{"compound": "RuCo2Mo", "space_group": "Pmm2, No. 25", "method": "r2SCAN", "resistivity times mean free path along worst axis [×10⁻¹⁶ Ω m²]": 13.4}